Computed values

When Pd2Mg3 [P-3m1] is calculated with DFT (r2SCAN) (remark: without LO-TO splitting), the top optical phonon is 284 cm⁻¹.
We ran hybrid DFT (HSE06) on MgTiGa2 [P4/mmm, no. 123] (remark: without LO-TO splitting) and found that its top optical phonon is 328 cm⁻¹.